First-principles data

compound & system & theory & remark & desorption energy of the etch product [eV] \\
\hline
α-AlF$_3$(01$\bar{1}$2) at its fivefold-coordinated site & reaction Al(OiPr)* + 2 F* → Al vacancy + AlF2(OiPr)(g) at a top Al atom (originally bonded to 5 F), 1.92 nm² cell & RPBE//r²SCAN+rVV10 & not checked against measurements & 3.00 \\
β-ZrF$_4$ (100) surface & reaction Zr(DME)* + 4 F* → Zr vacancy + ZrF4(DME)(g) (DME = 1,2-dimethoxyethane) at a top Zr atom (originally bonded to 6 F), 1.54 nm² cell & HSE06-D3(BJ)//r²SCAN+rVV10 & not checked against measurements & 3.39 \\
fluorine-terminated m-ZrO$_2$($\bar{1}$11) with a F surface density of 18.0 nm⁻² & reaction Zr(hfac)* + 3 F* → Zr vacancy + ZrF3(hfac)(g) at a top Zr atom (originally bonded to 6 F; already out on the surface, 6.4 Å from its lattice site), in a rebuilt form of the surface, 1.33 nm² cell & r²SCAN+rVV10 & not checked against measurements; the surface has many rebuilt forms, and lower ones may exist; the surface is metastable, as it has a lower form & 3.03 \\